{"formula": "corundum-type In₂O₃", "case": "neutral missing O atom, 30-atom cell", "xc": "HSE06@PBE", "calculated largest spacing between adjacent energy levels near the Fermi level [eV]": 0.795, "calculated HOMO-LUMO gap [eV]": 0.795, "measured": "undoped In2O3 (corundum (α), R-3c): optical gap = 3.7 eV"}
{"formula": "CdTaVO₆ (010) surface", "sg": "No. 8", "case": "5.5 Å film", "xc": "DFT (PBEsol)", "⟨dNN⟩ [Å]": 1.817, "slab thickness between the outermost nuclei [Å]": 5.682, "smallest interatomic separation [Å]": 1.637}
{"formula": "ZnO (110) surface", "sg": "No. 136", "case": "9.8 Å film", "xc": "DFT (r2SCAN)", "⟨dNN⟩ [Å]": 1.898, "slab thickness between the outermost nuclei [Å]": 7.590, "smallest interatomic separation [Å]": 1.814}
{"formula": "Ni₂GaAl₂", "sg": "No. 156", "xc": "DFT (PBEsol)", "remark": "without LO-TO splitting", "ω_max(Γ) [cm⁻¹]": 369}
{"formula": "Tl₂ScAlF₈", "sg": "No. 139", "xc": "DFT (PBEsol)", "remark": "doubtful: the cell and its end members may not have kept one structure", "TlAlF₄–TlScF₄ mixing energy (P4/mmm endmembers as reference) [meV atom⁻¹]": -8.323}
{"formula": "InAlAsSb", "sg": "No. 160", "case": "neutral missing In atom, 28-atom cell", "xc": "PBE+D3", "remark": "doubtful: the moment doesn't fit the electron count, so bands are partly filled on this k-mesh", "calculated largest spacing between adjacent energy levels near the Fermi level [eV]": 0.422, "calculated HOMO-LUMO gap [eV]": 0.000}
{"formula": "Mg₄CoO₅", "sg": "No. 166", "case": "O-site N (site 1 of 3), 6.67% N", "xc": "DFT (PBEsol)", "DOS near EF (about ±0.4 eV) [states/eV per atom]": 0.265, "total spin magnetic moment of the cell [Bohr magnetons]": 9.741, "max. atomic spin moment ms [Bohr magnetons]": 2.599}
{"formula": "MgCdCr₄Se₈", "sg": "No. 216", "xc": "DFT (LDA)", "hole effective mass mh* harmonically averaged over directions [m_e]": 1.647, "max. atomic spin moment ms [Bohr magnetons]": 3.296}